## hydroxylated monoclinic HfO2(-111) slab carrying 2.3 bridging and 2.3 terminal OH groups per square nanometer, band of the O-H stretch of OH bonded to Hf (one mode per cell) at the reacting site before the step O-H* + InMe3 → O-InMe2* + CH4, 1.3 nm² cell
PBEsol results
remark: not checked against measurements
surface-normal component of the infrared intensity per cell: 10 km/mol

## clean TiN(100) surface, ordered monolayer of the thiol C6HF5S (R-SH → RS* + ½ H2, R = pentafluorophenyl)
rev-vdW-DF2 results
remark: not checked against measurements; a small difference, which magnifies errors
grafting energy per additional molecule between grafting densities of 2.80 and 3.20 nm⁻² (negative = favourable): -1.1 eV
grafting energy per additional molecule between grafting densities of 3.20 and 3.74 nm⁻² (negative = favourable): -1.5 eV

## the reaction Hf(NH2)Cl4* → Hf(HCl)(NH)Cl3* on Hf/N-terminated HfN(100)
RPBE//rev-vdW-DF2 results
remark: this method puts whole depositions too far uphill
reaction energy for separately adsorbed reactants and products: 1.78 eV

## monoclinic ZrO2, Cl–Ga defect pair (Cl_O–Ga_Zr), charge -1, spin 1/2, on the O site with 3 Zr at a mean 2.09 Å, about C1 symmetry, nucleus: Ga with 5 O at 1.90 to 2.11 Å and 1 Cl at 2.34 Å, part of the defect, 4.63 Å from the atom with the most spin
HSE06 results
remark: this charge is never the stable one; the sign means little, as η is near 1
⁶⁹Ga nuclear quadrupole coupling eQV_zz/h: -14.4 MHz
electric field gradient asymmetry parameter: 0.93

## tetragonal Hf0.5Zr0.5O2 (P42/nmc) with cation sites 6.25% occupied by La and O sites 1.56% vacant for compensation and 3.12% vacant uncompensated, stress-free, one quasi-random Hf15Zr15La2O61 cell
HSE06 on r²SCAN+rVV10 geometries results
remark: not checked against measurements; the tetragonal cell is distorted, and is tetragonal only on average
theoretical bandgap energy (counting any defect levels): 2.1 eV

## gas-phase dissociative electron attachment e⁻ + Nb(tBu)Cl4 → Nb(tBu)Cl3⁻ (rearranged) + Cl
B2GP-PLYP-D3(BJ)//ωB97X-D3(BJ) results
remark: not checked against measurements
reaction threshold energy from thermochemistry at 0 K: 1.13 eV

## reaction Ti(N(CH3)2)4* → Ti(CH3NCH2)(N(CH3)2)3* + H* on Si-terminated C54-TiSi2(111) precovered with 8.8 Si per nm², 1.82 nm² cell
harmonic transition-state theory on rev-vdW-DF2 results
remark: this method missed its lab check on clean surfaces' barriers; the search may have missed a lower arrangement of the layer; may be too fast, as any rise to the separated fragments isn't counted
log₁₀ of the forward rate constant k_f (s⁻¹) at 200 °C: 2.2
log₁₀ of the forward rate constant k_f (s⁻¹) at 300 °C: 4.1
log₁₀ of the forward rate constant k_f (s⁻¹) at 400 °C: 5.4
log10 of the reaction probability per incident gas molecule at 300 °C: -2.6

## reaction Ir(C2H4)2Cp(g) + 41/4 O2(g) → Ir(s) + 9 CO2(g) + 4 H2(g) + 5/2 H2O(g)
CCSD(T) with measured sublimation enthalpies results
enthalpy of reaction at 298 K: -44.87 eV

## MgO, Al–F defect pair (Al_Mg–F_O), in its lowest form at each charge
HSE06 results
remark: not checked against measurements
relaxation volume of the defect with charge 0: 10.2 Å3
minimum dE_f/dε over defect orientations for biaxial tensile strain in the (001) plane, charge state 0: -191 meV/%
upper bound over defect orientations of the formation energy change per unit tensile biaxial strain in the (001) plane, defect charge 0: -52 meV/%
dE_f/dε for uniaxial stress ∥ [110] (ε > 0 in tension, q = 0, min. over orientations): -113 meV/%
highest slope of formation energy vs. tensile strain among defect orientations, uniaxial stress along [110], charge 0: -21 meV/%

## Ru [P63/mmc], substitutional-interstitial Mn-O pair (Mn on the Ru site), 96-site supercell, 1.80 Å apart, sharing no host neighbours, O beside 3 Ru
RPBE on rescaled r²SCAN geometries results
remark: not checked against measurements; the functionals find different magnetic states
E_b (positive if bound): 0.681 eV

## α-AlF3(01-12) at its sixfold site, reaction Al(acac)* + F* + Sn(acac)2(g) → Al(acac)2* + SnF(acac)(g) at a top Al atom (originally bonded to 6 F), 1.92 nm² cell
r²SCAN+rVV10 results
remark: not checked against measurements; a state may be metastable
energy of reaction for ligand uptake: -0.32 eV

## beta-Si3N4, Tc dopant on a Si site (Tc_Si), net spin 1 μB at charge +2 and 2 μB at charge +1
HISS results
remark: this method missed its lab check
(+2/+1) CTL above the VBM: 0.35 eV
(+2/+1) CTL below the CBM: 6.27 eV

## the reaction Ni(CH2CHCH2)2* → Ni(CH2CHCH2)* + CH2CHCH2* on Ni/Si-terminated NiSi(111) precovered with 2.6 N(CH3)2 per nm², 1.16 nm² cell
rev-vdW-DF2 results
remark: this method missed its lab check on clean surfaces' barriers; the layer rearranges into a higher form than its reference, and a lower one may exist; no saddle was found on the path
forward barrier on the proposed reaction coordinate, measured from the adsorbed reactant: 0.36 eV

## cyclo[C(CH3)(O)CHCCCH]* → CH3C(O)CHCCCH* on Rh(100)
rev-vdW-DF2 results
remark: not checked against measurements
reaction energy for separately adsorbed reactants and products: -0.67 eV

## amorphous HfO2 on amorphous SiO2, Hf atom (bonded to 6 O at 1.94 to 2.23 Å; 4.2 Å from the defect's centre; 1.1 Å into the amorphous HfO2 from the interface) at interstitial O (charge -2; 1.4 Å into the amorphous SiO2 from the interface) in a stack
PBEsol ΔSCF on HSE06 geometries results
remark: atoms' shifts narrowly missed their lab check; one small model of the interface; includes a wider rearrangement of the stack; a lower structure may be missing; the frozen core made Hf's shifts 21% too large in test molecules
ΔE_B(Hf 4f) referenced to the average line position inside the a-HfO2 layer without the defect: -0.52 eV
initial-state contribution to the Hf 4f core-level shift relative to the mean line position inside defect-free amorphous HfO2: -0.71 eV
Hf 4f CLS, screening part (ref. mean line inside defect-free a-HfO2): 0.19 eV

## Al2O3(1-102) (α phase, clean surface), C atom (bonded to H, N and C; one of 2 alike) of intact adsorbed pyridine, coverage 0.82 per nm²
r²SCAN ΔSCF on r²SCAN+rVV10 geometries results
remark: less sure, as electrons probably drifted into a level that the hole pulls down
C 1s core ionization energy (relative to the vacuum level of the surface with no adsorbate, calibrated using one experimental peak): 291.61 eV